Computed values

ScMgGa (No. 216) by r²SCAN => density 3.45 g/cm³, energy above competing phases 127 meV/atom, cohesive energy 3.21 eV/atom
TaB4 (P63/mmc) by r²SCAN => density 8.53 g/cm³, cohesive energy 6.80 eV/atom, states at Fermi level 0.24 per eV per atom
Cs2CdSnTe4 (No. 121) by r2SCAN+rVV10 => density 5.39 g/cm³, energy above competing phases -26 meV/atom, cohesive energy 2.87 eV/atom
LiSbO3 (No. 161) by r²SCAN => density 5.74 g/cm³, cohesive energy 4.36 eV/atom
AgFe(SO4)2 (No. 12) by r2SCAN+U => density 3.86 g/cm³
CaUTiO6 (P4/nmm), no spin by r2SCAN+U => density 5.50 g/cm³
KIrPtSb2 (P4/nmm) by r²SCAN => density 8.68 g/cm³, cohesive energy 4.14 eV/atom, states at Fermi level 0.54 per eV per atom
SrCaMg2Si2 (No. 129) by r²SCAN => density 2.63 g/cm³, energy above competing phases 16 meV/atom, cohesive energy 3.25 eV/atom
NiMnO3 (No. 161) by r2SCAN+rVV10 => density 5.86 g/cm³, cohesive energy 5.12 eV/atom
RaPa2O6 (No. 164) by r²SCAN => density 9.46 g/cm³, cohesive energy 7.17 eV/atom
RbKBiAs (P212121) by r2SCAN+rVV10 => density 4.57 g/cm³, energy above competing phases 17 meV/atom, cohesive energy 2.36 eV/atom
matlockite-type PbIF by r2SCAN+rVV10 => density 7.43 g/cm³, energy above competing phases -18 meV/atom, cohesive energy 3.50 eV/atom
Tl2CuBeF6 (No. 11) by r²SCAN => density 5.91 g/cm³, cohesive energy 4.07 eV/atom
Ca3InP3 (No. 62) by r²SCAN => density 3.22 g/cm³, energy above competing phases -15 meV/atom, cohesive energy 3.85 eV/atom [experiment: density 3.25 g/cm³ (orthorhombic, X-ray density)]
LiNi3O6 (R3) by r2SCAN+U => density 5.33 g/cm³, energy above competing phases 109 meV/atom, states at Fermi level 0.26 per eV per atom
ZrFe5P2 (No. 166) by r²SCAN => density 7.01 g/cm³, energy above competing phases 25 meV/atom, cohesive energy 4.99 eV/atom, states at Fermi level 0.44 per eV per atom